{"compound": "Au2IrMg8", "space_group": "C2/m, #12", "method": "DFT (r2SCAN)", "interband imaginary permittivity ε″ at 3 eV": 8.6, "interband imaginary permittivity ε″ at 5 eV": 3.6}
{"compound": "AuAgCa", "space_group": "Pnma, #62", "method": "DFT (r2SCAN)", "interband imaginary permittivity ε″ at 0.5 eV": 46, "interband imaginary permittivity ε″ at 0.75 eV": 42, "interband imaginary permittivity ε″ at 1 eV": 29, "interband imaginary permittivity ε″ at 1.25 eV": 22, "interband imaginary permittivity ε″ at 1.5 eV": 18, "interband imaginary permittivity ε″ at 2 eV": 17}
{"compound": "ZnZr5Si3", "space_group": "P6_3/mcm, #193", "method": "DFT (r2SCAN)", "interband imaginary permittivity ε″ at 0.5 eV": 57, "interband imaginary permittivity ε″ at 0.75 eV": 28, "interband imaginary permittivity ε″ at 1 eV": 23, "interband imaginary permittivity ε″ at 1.25 eV": 23, "interband imaginary permittivity ε″ at 1.5 eV": 20, "interband imaginary permittivity ε″ at 2 eV": 18}
{"compound": "In3Au4Ge", "space_group": "Pmm2, #25", "method": "DFT (r2SCAN)", "interband imaginary permittivity ε″ at 0.5 eV": 159, "interband imaginary permittivity ε″ at 0.75 eV": 92, "interband imaginary permittivity ε″ at 1 eV": 59, "interband imaginary permittivity ε″ at 1.25 eV": 51, "interband imaginary permittivity ε″ at 1.5 eV": 37, "interband imaginary permittivity ε″ at 2 eV": 22}
{"compound": "PtNb8", "space_group": "I4/mmm, #139", "method": "DFT (r2SCAN)", "interband imaginary permittivity ε″ at 0.5 eV": 121, "interband imaginary permittivity ε″ at 0.75 eV": 84, "interband imaginary permittivity ε″ at 1 eV": 59, "interband imaginary permittivity ε″ at 1.25 eV": 51, "interband imaginary permittivity ε″ at 1.5 eV": 39, "interband imaginary permittivity ε″ at 2 eV": 26}
{"compound": "RuCrTa6", "space_group": "I4/mmm, #139", "method": "DFT (r2SCAN)", "interband imaginary permittivity ε″ at 3 eV": 19, "interband imaginary permittivity ε″ at 5 eV": 14}
{"compound": "ZnAu3", "space_group": "Cmce, #64", "method": "DFT (r2SCAN)", "interband imaginary permittivity ε″ at 0.5 eV": 153, "interband imaginary permittivity ε″ at 0.75 eV": 126, "interband imaginary permittivity ε″ at 1 eV": 78, "interband imaginary permittivity ε″ at 1.25 eV": 35, "interband imaginary permittivity ε″ at 1.5 eV": 17, "interband imaginary permittivity ε″ at 2 eV": 7.5}
{"compound": "CaMg2Zn", "space_group": "Cmcm", "method": "DFT (r2SCAN)", "interband imaginary permittivity ε″ at 0.5 eV": 76, "interband imaginary permittivity ε″ at 0.75 eV": 66, "interband imaginary permittivity ε″ at 1 eV": 43, "interband imaginary permittivity ε″ at 1.25 eV": 26, "interband imaginary permittivity ε″ at 1.5 eV": 14, "interband imaginary permittivity ε″ at 2 eV": 9.0}
{"compound": "Ga2AuMg", "space_group": "Cmcm, #63", "method": "DFT (r2SCAN)", "interband imaginary permittivity ε″ at 0.5 eV": 36, "interband imaginary permittivity ε″ at 0.75 eV": 36, "interband imaginary permittivity ε″ at 1 eV": 32, "interband imaginary permittivity ε″ at 1.25 eV": 34, "interband imaginary permittivity ε″ at 1.5 eV": 31, "interband imaginary permittivity ε″ at 2 eV": 26}
{"compound": "ZnRhNiFe", "space_group": "F-43m, #216", "method": "DFT (r2SCAN)", "interband imaginary permittivity ε″ at 3 eV": 14, "interband imaginary permittivity ε″ at 5 eV": 6.4}
{"compound": "CaAuZn", "space_group": "Imm2", "method": "DFT (r2SCAN)", "interband imaginary permittivity ε″ at 0.5 eV": 85, "interband imaginary permittivity ε″ at 0.75 eV": 34, "interband imaginary permittivity ε″ at 1 eV": 22, "interband imaginary permittivity ε″ at 1.25 eV": 17, "interband imaginary permittivity ε″ at 1.5 eV": 17, "interband imaginary permittivity ε″ at 2 eV": 15}
{"compound": "InAuLa", "space_group": "Pnma, #62", "method": "DFT (r2SCAN)", "interband imaginary permittivity ε″ at 3 eV": 9.4, "interband imaginary permittivity ε″ at 5 eV": 7.1}
{"compound": "GaAgMgSc", "space_group": "F-43m, #216", "method": "DFT (r2SCAN)", "interband imaginary permittivity ε″ at 3 eV": 19, "interband imaginary permittivity ε″ at 5 eV": 6.6}
{"compound": "BaAg2AlTe4", "space_group": "I-42m", "method": "r2SCAN+rVV10", "interband imaginary permittivity ε″ at 3 eV": 6.1, "interband imaginary permittivity ε″ at 5 eV": 9.6}
{"compound": "Sc3Ag4Si4", "space_group": "Immm", "method": "DFT (r2SCAN)", "interband imaginary permittivity ε″ at 3 eV": 16, "interband imaginary permittivity ε″ at 5 eV": 8.3}
{"compound": "PdMgCa2Sr", "space_group": "P4/mmm, #123", "method": "DFT (r2SCAN)", "interband imaginary permittivity ε″ at 0.5 eV": 47, "interband imaginary permittivity ε″ at 0.75 eV": 40, "interband imaginary permittivity ε″ at 1 eV": 24, "interband imaginary permittivity ε″ at 1.25 eV": 18, "interband imaginary permittivity ε″ at 1.5 eV": 13, "interband imaginary permittivity ε″ at 2 eV": 7.4}
{"compound": "GaZn3Au8Ca2", "space_group": "C222, #21", "method": "DFT (r2SCAN)", "interband imaginary permittivity ε″ at 3 eV": 7.7, "interband imaginary permittivity ε″ at 5 eV": 5.0}
{"compound": "Al3Pt2Ca", "space_group": "C2/m, #12", "method": "DFT (r2SCAN)", "interband imaginary permittivity ε″ at 3 eV": 6.0, "interband imaginary permittivity ε″ at 5 eV": 6.6}
{"compound": "Mg4ScLa", "space_group": "F-43m, #216", "method": "DFT (r2SCAN)", "interband imaginary permittivity ε″ at 0.5 eV": 106, "interband imaginary permittivity ε″ at 0.75 eV": 69, "interband imaginary permittivity ε″ at 1 eV": 36, "interband imaginary permittivity ε″ at 1.25 eV": 25, "interband imaginary permittivity ε″ at 1.5 eV": 16, "interband imaginary permittivity ε″ at 2 eV": 18}
{"compound": "MgAg2Al", "space_group": "Fm-3m", "method": "DFT (r2SCAN)", "interband imaginary permittivity ε″ at 0.5 eV": 18, "interband imaginary permittivity ε″ at 0.75 eV": 10, "interband imaginary permittivity ε″ at 1 eV": 5.5, "interband imaginary permittivity ε″ at 1.25 eV": 3.6, "interband imaginary permittivity ε″ at 1.5 eV": 4.5, "interband imaginary permittivity ε″ at 2 eV": 30}
{"compound": "SnZrMg14", "space_group": "P-6m2, #187", "method": "DFT (r2SCAN)", "interband imaginary permittivity ε″ at 0.5 eV": 125, "interband imaginary permittivity ε″ at 0.75 eV": 94, "interband imaginary permittivity ε″ at 1 eV": 70, "interband imaginary permittivity ε″ at 1.25 eV": 51, "interband imaginary permittivity ε″ at 1.5 eV": 39, "interband imaginary permittivity ε″ at 2 eV": 21}
{"compound": "Au3Al2", "space_group": "Pnma", "method": "DFT (r2SCAN)", "interband imaginary permittivity ε″ at 0.5 eV": 89, "interband imaginary permittivity ε″ at 0.75 eV": 49, "interband imaginary permittivity ε″ at 1 eV": 48, "interband imaginary permittivity ε″ at 1.25 eV": 46, "interband imaginary permittivity ε″ at 1.5 eV": 43, "interband imaginary permittivity ε″ at 2 eV": 27}
{"compound": "Zn2Ni4Y3", "space_group": "C2/m, #12", "method": "DFT (r2SCAN)", "interband imaginary permittivity ε″ at 3 eV": 12, "interband imaginary permittivity ε″ at 5 eV": 4.5}
{"compound": "NbSc4N5", "space_group": "Immm, #71", "method": "DFT (r2SCAN)", "interband imaginary permittivity ε″ at 3 eV": 2.4, "interband imaginary permittivity ε″ at 5 eV": 7.4}